Calculated properties

- BaIr2PdGa4 (R-3m), neutral Ga vacancy (13-fold site), 32-atom cell: SG4 density of states within about 0.4 eV of the Fermi level 0.452 states/eV per atom
- Pt2Sn2TiSe10 (P3m1, #156), neutral vacant Sn site (site 1 of 2), 45-atom supercell: rVV10 (remark: doubtful) net spin moment of the cell 0.155 μB, largest spin moment on one atom 0.040 μB
- ZnPtSr2(100) slab (P21/m, #11), 5.8 Å thick layer: GGA-PBEsol surface energy 0.56 J/m²
- BiSbTe3 (Pmn21), sheet, 2 layers: TM electron affinity 4.11 eV
- Sb3AsS6 (P21/m, #11), freestanding sheet, 1-layer slab: HSE06+D3(BJ) calculated smallest direct gap 1.607 eV
- Bi2GaZr5Hf (Amm2, #38): MS1 density of states within about 0.4 eV of the Fermi level 0.441 states/eV per atom, energy of mixing from Hf6GaBi2 and Zr6GaBi2 in the P-62m structure -15.70 meV/atom
- PtZr2Mg(110) slab (P4mm, #99), 9.4 Å thick layer: GGA-PBEsol surface energy 1.58 J/m²
- Nb5Mo4Co (P4/mmm), (110) surface, 4.5 Å film: PBEsol+DMFT largest lasting moment of a d shell in the paramagnet 0.290 μB, largest instantaneous moment of a d shell 1.806 μB, mass enhancement of the quasiparticles 1.198
- W3VN4 (Pmm2, #25), Bi-for-W substitution (site 1 of 3), sublattice concentration 1/12: r²SCAN lattice constant a 2.871 Å, lattice constant b 5.716 Å, lattice constant c 4.951 Å, mean distance from the doped site to its 6 nearest neighbours 2.407 Å, change in volume per atom 3.681 %
- SnPbBiLaO6 (R3, #146): r²SCAN elastic constant C44 28.99 GPa, Poisson's ratio (Hill average) 0.350, longitudinal speed of sound in a polycrystal 3.867 km/s, transverse speed of sound in a polycrystal 1.857 km/s, elastic Debye temperature 248.7 K
- InAu8 (C2/m, #12), neutral vacant Au site (site 2 of 3), supercell of 27 atoms, under indium-rich conditions: r²SCAN defect formation energy 0.25 eV
- AlCu2BSe4 (I-4, #82): r²SCAN volume 19.2 Å³ per atom
- Si2GeSn (Ama2): HSE calculated gap between filled and empty levels 0.049 eV
- Ir4Rh (I4/m): r²SCAN volume 14.1 Å³ per atom
- Ag2GeSbS4 (Pmn21), Te substituting for Sb, 1 in 4: DFT-LDA density of states within about 0.4 eV of the Fermi level 0.147 states/eV per atom
- Ni2WTiSi2 (P21/m, #11), Al-for-Ni substitution (site 2 of 2), sublattice concentration 1/8: HSE substitution energy 0.94 eV